| Crystal | Space group | Case | Method | Remark | Result |
|---|---|---|---|---|---|
| WGeAs | C2/m | - | LDA | doubtful: it includes the strain energy of another functional's geometry | formation energy -0.1 eV per atom |
| CdSnO3 | R3c | (11-20) surface, 8.3 Å film | PBEsol+D3 | - | electron affinity 5.6 eV |
| CsSnS3 | - | (110) film, about 7 Å thick, with Te for the outermost S | WC | - | ionization potential 5.0 eV |
| AuCu4(1 1 0) surface | No. 139 | 5.8 Å film | r2SCAN | - | mean distance to the nearest neighbour 2.479 Å; distance between the film's outermost nuclei 4.167 Å; shortest distance between two atoms 2.423 Å |
| V3Cr5 | No. 123 | - | r2SCAN+rVV10 | - | density of states within about 0.2 eV of the Fermi level 0.593 states/eV per atom |
| MgPt3O6 | No. 65 | substitutional Ca impurity at the Mg site, 1 in 6 | r2SCAN | - | substitution energy -1.0 eV |
| Ba4BiP | No. 123 | neutral Ba monovacancy, 24-atom cell | WC | - | density of states within about 0.4 eV of the Fermi level 0.876 states/eV per atom |
| V2IrTe6(0 1 0) surface | No. 12 | 4.0 Å film | r2SCAN | - | net magnetic moment 0.2 μB per atom |